Formula, System, Functional, Remark, Result
Zr-doped Σ3 (111)[11̄0] symmetric tilt grain boundary in bcc Mo, "substituting for Mo 3.8 Å from the boundary plane, one solute atom per 0.69 nm²", r2SCAN, this method missed its lab check, segregation energy from a substitutional site in bulk Mo (negative if bound) 0.19 eV
tantalum at the coincidence-lattice interface of molybdenum (110) with the nitrogen-terminated (111) face of TiN, "one solute atom per 0.98 nm², matched at 14:13 surface cells, rotated by 0.8°, TiN strained by 0.2% and -2.7%", r2SCAN, "not checked against measurements; an idealized interface, with no sites tried inside the TiN", segregation energy from a substitutional site in bulk Mo (negative if bound) (most stable site) -0.64 eV